First-principles data

formula  symmetry  theory  remark  ΔHf [eV per atom]
TaMoCN  P-6  PET-OMat-S (machine-learned potential)  -  -0.42
TmMn2Al10  Cmcm  DFT-PBE  -  -0.29
NdRh3C  Pm-3m  SevenNet-l3i5 (machine-learned potential)  -  -0.43
Zn3H4O5  P-3m1  MACE-MPA-0+D3(BJ) (machine-learned potential)  -  -1.33
In4GeO8  C2/m  SevenNet-l3i5+D3(BJ) (machine-learned potential)  -  -1.56
cubic Laves phase LuAl2  -  DFT (LDA)  doubtful: it includes the strain energy of another functional's geometry  -0.48
scandium indium aluminum oxide ScIn2AlO6  R3  DFT-PBE  -  -2.37
MgGaSe2I  P2/m  DFT-r2SCAN  doubtful: it includes the strain energy of another functional's geometry  -0.70
ZrPN3  Amm2  PET-MAD-S 1.6 (machine-learned potential)  -  -1.02
cobalt ruthenium silicide CoRuSi4  I4_1/amd  DFT-PBE  doubtful: it includes the strain energy of another functional's geometry  -0.33
vanadium rhodium cobalt germanide V2RhCoGe2  Pmn2_1  DFT-r2SCAN  -  -0.32
CoPtSi4  P4/mmm  DFT-PBEsol  doubtful: it includes the strain energy of another functional's geometry  -0.55
Ni-Cd compound NiCd4  I4/mmm  DFT-r2SCAN  -  0.14
Hf-Mo compound HfMo  Cmmm  DFT-PBE  -  0.10
Ge2SSe  R-3m  MACE-MPA-0 (machine-learned potential)  -  -0.20
Sr2SnTiO6  P4/mmm  DFT-PBEsol  -  -2.75